CuNiYZn in R3m by optB88-vdW → density of states within about 0.2 eV of the Fermi level 0.568 states/eV per atom, mean Fermi velocity 5.123 10⁵ m/s
rock-salt cadmium(II) telluride in Fm-3m, -0.75% equibiaxial strain in (111) by LAK → density of states within about 0.2 eV of the Fermi level 0.427 states/eV per atom, mean Fermi velocity 4.489 10⁵ m/s, energy relative to the unstrained cell 0.797 meV/atom, mean in-plane stress, positive in tension -0.557 GPa